Computed values

1. Cl6 Cs1 Fe1 Mn1 (P-31c): MACE-MPA-0 (machine-learned potential) (remark: not the ground state) bulk modulus 17 GPa
2. moissanite-6H (SiC): HSE calculated smallest direct gap 4.159 eV; vs experimental value: SiC (3C, F-43m): smallest direct gap = 5.8 eV (X5v-X1c critical point transition, assigned with band calculation, reflectivity)
3. MgMnIn4Se8 (R3m): r²SCAN (remark: not the ground state) density of states within about 0.4 eV of the Fermi level 0.098 states/eV per atom, spin polarisation near the Fermi level 92.97 %, largest spin moment on one atom 4.502 μB
4. La (P63/m): r²SCAN (remark: doubtful: this method may have relaxed the cell to another structure than the given one) density of states within about 0.4 eV of the Fermi level 1.514 states/eV per atom